[DFT-PBE] monoclinic CoNi3Si8 (space group C2/m, No. 12), uniaxially strained by +1% along [010], zero transverse strain: computed band gap = 0.0 eV
[DFT-PBEsol] CoTiO2Br2, two-dimensional structure, ΔL/L0 = +2% along the in-plane direction orthogonal to a shortest lattice vector, other dimensions clamped: mean distance to the nearest neighbour = 2.143 Å, height between the outermost atoms = 5.341 Å, shortest distance from Br to its first shell of neighbours = 2.383 Å, longest distance from Br to its first shell of neighbours = 2.599 Å